Computed values

[r²SCANh] ScYSrTe4 (space group P2/m) (remark: doubtful: it includes the strain energy of another functional's geometry): energy relative to the composition-weighted average of SrY2Te4 and SrSc2Te4 in their P2/m forms = 2.250 meV atom⁻¹